one extra W atom in organosilicate glass (SiCOH) with a 1:1 methyl:Si ratio, defect charge +1, ensemble average over cells by HSE06 on r2SCAN geometries (remark: not checked against measurements; the glass is a bond-switching model; a saddle is unconfirmed; a lower path may be missing) → activation barrier for moving 10 Å from the ground-state site 5.18 eV
In-Ga-Zn oxide (amorphous, 2:3:1 metal atomic ratio), Zn atom (bonded to 5 O; to 4 O without the defect; 3.67 Å from the defect) at interstitial H (charge -1; as H on metal; nearest metals In at 1.8 Å, Ga at 1.9 Å, In at 2.5 Å, Zn at 2.6 Å and In at 3.2 Å) by LAK on r2SCAN geometries (remark: such values missed their lab check; a learned potential made the glass; usually not the lowest form at this charge) → ⁶⁷Zn C_Q 19.8 MHz